Computed values

We ran rev-vdW-DF2 on the reaction SiH(CH3)3* → Si(CH3)3* + H* on Ru(0001) precovered with 5.9 Cl per nm² (1.02 nm² cell) (remark: this method missed its lab check on clean surfaces' barriers; any barrier to entering the layer is left out) and found that its apparent activation barrier, referenced to the gas-phase reactant is -0.46 eV.